O<sub>4</sub>PaSm (Fd-3m) was studied in HSE06 (remark: 4f levels left out), where its calculated band-gap energy equals 4.48 eV.
Within G0W0 with spin-orbit coupling, lithium tellurate (C2/c) is found to have a calculated band-gap energy of 5.26 eV.
Within GW (G₀W₀@r2SCAN), Mg<sub>2</sub>O<sub>4</sub>Pb (Fd-3m) (start: r²SCAN) is found to have a calculated band-gap energy of 2.65 eV.
Within HSE06+D3, CdCl<sub>2</sub>·H<sub>2</sub>O (P-1) is found to have a calculated band-gap energy of 4.95 eV.